First-principles data

r²SCAN predicts that NiAl (Pm-3m) (under a constant hydrostatic pressure of 4 GPa, in shear on (110) along [001], other stresses relaxed, stress and strain counted from the hydrostatic state) has a Cauchy shear stress τ under 1.4% shear deformation of 1.98 GPa, a Cauchy shear stress τ under 3.5% shear deformation of 4.94 GPa, a Cauchy shear stress τ under 7% shear deformation of 9.63 GPa, a Cauchy shear stress τ under 10.5% shear deformation of 13.6 GPa, a Cauchy shear stress τ under 14% shear deformation of 16.8 GPa and a Cauchy shear stress τ under 17.5% shear deformation of 18.8 GPa.

HSE gives a substitutional Cd impurity at the Si site (CdSi) in alpha-quartz SiO2 (charge +1, spin 3/2, about C1 symmetry, nucleus: Si with 4 O at 1.59 to 1.66 Å, 3.78 Å from the atom with the most spin) (remark: a lower, rearranged state exists; the isotropic part lacks core polarization) an isotropic HFCC of ²⁹Si of 11.7 MHz and a ²⁹Si anisotropic hyperfine parameter b (with A∥ = a + 2b) of -0.46 MHz.

RPBE//rev-vdW-DF2 gives the reaction CH3NC* → CH2NC* + H* on Al/Ru-terminated RuAl(110) (remark: not checked against measurements) a ΔE of reaction with adsorbates at infinite separation of 0.29 eV.

PBEsol on r2SCAN+rVV10 geometries predicts that an unsupported 6-cation-layer Hf0.5Zr0.5O2 (001) slab cleaved from the monoclinic P21/c phase (Hf and Zr in alternate planes, 2×1 cell, bare, doped with 2 N for O and 1 O vacancy per 53 Å² cell, dopants in the middle layers) (remark: not checked against measurements; the doped film is only metastable) has a solution energy with NH3 consumed and H2O released of 2.913 eV per N.